## bare NiAl(110), surface Al atom (bonded to 6 Ni and 4 Al, and to C of the adsorbate; level with the adsorbate-free surface's top heavy atom) beside intact adsorbed CH2, coverage 1.08 per nm²
RPBE ΔSCF on r2SCAN+rVV10 geometries results
remark: its lab check passed, but had no case like this
XPS chemical shift of Al 2p3/2 from the substrate component: 0.31 eV

## the gas-phase dissociation IrCp(NH3) → Ir(NH3) + Cp
ωB97M-V//ωB97X-D3(BJ) results
remark: not checked against measurements
BDE at 0 K: 3.49 eV